compound, case, functional, remark, result
OH-terminated amorphous HfO2 (6.7 OH nm⁻²), "reaction C7H8N* + H* → toluidine at a full inhibitor layer of p-toluidine (bound by toluidine + OH* → C7H8N* + H2O; 4.2 per nm²), 1.19 nm² of surface per supercell", transition-state theory on optB88-vdW//r²SCAN+rVV10, r2SCAN+rVV10 missed its lab check on layers' densities and losses; one patch of a glass that a learned potential made, Arrhenius activation energy of the forward reaction (250 °C) 0.54 eV; log10 of the rate constant of the forward reaction in s⁻¹ (250 °C) 7.8; log10 of the reverse rate constant in s⁻¹ (250 °C) 10.7; Arrhenius activation energy of desorption of the gaseous product (250 °C) 1.20 eV; log10 of the rate constant of desorption of the gaseous product in s⁻¹ (250 °C) 7.4
bare TiN(100), "Mo(CO)6 adsorbed on a full inhibitor layer of CF3COOH (bound by CF3COOH → C2O2F3* + ½ H2; 5.6 per nm²), 1.78 nm² cell, gas at 10 Pa", transition-state theory on rev-vdW-DF2//r²SCAN+rVV10, not checked against measurements; with estimated vibrations, "log10 of the equilibrium fractional coverage by the intact molecule, ignoring reactions (250 °C) -10.9"